Simulation summary

[PBE] Hf4AgIn (100) (space group C2/m), 17.5 Å film: WF = 3.89 eV
[PBE] TiTaC (110) (space group Imma), 4.3 Å film: WF = 4.07 eV
[WC] InBi (indium monobismuthide) (space group P4/nmm), (100) face, 12.4 Å film: WF = 4.09 eV
[revPBE] TiCoCu2 (space group Pmmm), (110) surface, 6.5 Å film (remark: doubtful): WF = 4.24 eV
[r2SCAN] TaAl3, (100) film, about 8 Å thick: WF = 4.41 eV
[r2SCAN+rVV10] Ti2HfCN2 (space group Immm), (010) surface, 8.8 Å film: WF = 2.93 eV
[RPBE] HfVO4, 2D form: WF = 5.98 eV
[vdW-DF-C09] 2H-niobium(IV) sulfide, 2D form, 3 layers: WF = 6.19 eV
[r2SCAN] LuNi2B2C (lutetium nickel borocarbide) (space group I4/mmm), (100) face, 3.5 Å film: WF = 4.57 eV
[PBE+D3] GeO2 (germanium(IV) oxide) (space group I4_1/amd), (001) face, 6.8 Å film: WF = 6.83 eV; vs experiment: GeO2 (rutile, P42/mnm): work function = 5.5 eV
[LDA] TiCoNiSi6 (space group I4mm), (100) surface, 5.4 Å film: WF = 4.83 eV
[r2SCAN] TaSiC2 (space group R3m), (11-20) surface, 8.0 Å film: WF = 4.15 eV
[PBE] TaSiAs (100) (space group P4/nmm), 3.5 Å film: WF = 4.75 eV
[PBEsol] Pt3Au (111) (space group Pm-3m), 6.9 Å film: WF = 5.96 eV
[PBE] InTe (indium(II) telluride), Te-site Br (Br_Te) in a sheet, 1 in 18: WF = 4.04 eV
[PBEsol] AuAg3 (11-20) (space group R-3m), 5.7 Å film: WF = 4.46 eV
[PBEsol] NiIrSi2 (100) (space group Pmn2_1), 3.4 Å film: WF = 4.60 eV
[PBEsol] FeB-type hafnium monosilicide (001), 13.0 Å film: WF = 4.10 eV
[PBEsol] hcp elemental rhodium (10-11), 12.3 Å film: WF = 5.22 eV; vs experiment: Rh (Fm-3m): work function = 4.58 eV (effective work function)
[PBE] PtSeTe, sheet (remark: doubtful): WF = 5.01 eV
[PBEsol] Ag2Cu, slab cut parallel to the (0001) plane, about 13 Å thick ({111} on the underlying cubic axes), with Cd for the outermost Ag (remark: doubtful: the k-mesh, or the interpolation on it, may be too coarse): WF = 4.28 eV
[WC] BiCu (11-20) (space group P6_3/mmc), 8.8 Å film: WF = 4.17 eV
[PBE+D3(BJ)] MoReS4 (space group Pmma), 2D form, 2 layers: WF = 4.39 eV
[LDA] TiO (titanium(II) oxide) (space group P-6m2), (11-20) face, 7.0 Å film: WF = 3.44 eV; vs experiment: TiO (phase not stated): work function = 4.7 eV (photoemission spectroscopy)